V_O near the a-SiO2/1L-MoS2 interface, z = 1.8 Å into a-SiO2 (z = 0 at interface 1), bonding neighbors: 2 Si; HSE06+D3(BJ) (remark: one site in one model; a metastable level; includes a wider rearrangement of the stack; not converged with the cell's size; this method missed its lab check; includes rebonding); vertical level above valence band of monolayer MoS2 (charge +1 to +2) -0.09 eV; lattice relaxation energy following the vertical +1 → +2 transition 1.51 eV; ΔQ = (Σ mi ΔR_i²)^½ between charge states +2 and +1 19.4 amu^½ Å